## NbRuSi (space group F-43m), on the lattice of VRuSi
DFT-PBEsol results
average nearest-neighbour interatomic distance: 2.450 Å
average nearest-neighbor distance at the 4-coordinate Nb site: 2.450 Å

## wurtzite AlN (space group P63mc), +2% biaxial strain in the (0001) plane, other dimensions held
DFT-PBEsol results
average nearest-neighbour interatomic distance: 1.921 Å
minimum first-shell coordination distance d_min of Al: 1.921 Å
longest Al–neighbour distance in the first coordination sphere: 1.922 Å

## tetragonal lithium gallium oxide (space group No. 141), lattice fixed to that of LiInO2
DFT-r2SCAN results
average nearest-neighbour interatomic distance: 2.024 Å
average nearest-neighbor distance at the 6-coordinate Ga site: 2.119 Å

## cubic Al2IrLi (space group No. 225), lattice fixed to that of LiIrGa2
DFT-PBEsol results
average nearest-neighbour interatomic distance: 2.605 Å
average nearest-neighbor distance at the 8-coordinate Al site: 2.605 Å

## GeO2 (space group P42/mnm), on the lattice of RuO2
DFT-PBEsol results
average nearest-neighbour interatomic distance: 1.937 Å
average nearest-neighbor distance at the 6-coordinate Ge site: 1.960 Å

## tetragonal NbTi3CN3 (space group No. 99), lattice fixed to that of Ti3HfCN3
DFT-r2SCAN results
average nearest-neighbour interatomic distance: 2.134 Å
average nearest-neighbor distance at the 6-coordinate Nb site: 2.190 Å

## ScGaN2 (space group P3m1), +3% biaxial strain in the (0001) plane, other dimensions held
DFT-PBEsol results
average nearest-neighbour interatomic distance: 2.018 Å
minimum first-shell coordination distance d_min of Ga: 1.966 Å
longest Ga–neighbour distance in the first coordination sphere: 2.067 Å

## matlockite-type CaFCl, +3% equibiaxial strain in (001), other strain components zero
DFT-PBEsol results
average nearest-neighbour interatomic distance: 2.586 Å
minimum first-shell coordination distance d_min of Ca: 2.373 Å
longest Ca–neighbour distance in the first coordination sphere: 2.373 Å

## hexagonal niobium monocarbide (space group No. 187), lattice fixed to that of NbN
DFT-PBEsol results
average nearest-neighbour interatomic distance: 2.216 Å
average nearest-neighbor distance at the 6-coordinate C site: 2.216 Å

## AuCu3-type YIn3 (space group Pm-3m), on the lattice of YSn3
DFT-PBEsol results
average nearest-neighbour interatomic distance: 3.285 Å
average nearest-neighbor distance at the 12-coordinate In site: 3.285 Å

## trigonal ordered Sc0.5Al0.5N (space group No. 156), lattice fixed to that of ScGaN2
DFT-PBEsol results
average nearest-neighbour interatomic distance: 1.977 Å
average nearest-neighbor distance at the 4-coordinate Al site: 1.975 Å

## rhombohedral In2Li3 (space group No. 166), strained +3% in shear between [1-100] and [0001]
DFT-PBEsol results
average nearest-neighbour interatomic distance: 2.811 Å
minimum first-shell coordination distance d_min of Li: 2.771 Å
longest Li–neighbour distance in the first coordination sphere: 3.294 Å